{"compound": "Zr₂SeTe₃", "space_group": "No. 156", "method": "PBE+D3(BJ)", "remark": "doubtful", "electronic DOS in a window of about ±0.2 eV centered on the Fermi energy [states/eV per atom]": 0.320}